ωB97M-V//ωB97X-D3(BJ) run on gaseous Cu(MeCp)2, name: bis(methylcyclopentadienyl)copper finished: C 2p character of the excess-electron orbital in the relaxed anion = 72 %, Cu 3d character of the excess-electron orbital in the relaxed anion = 24 %, excess-electron orbital RMS radius (optimised anion) = 2.1 Å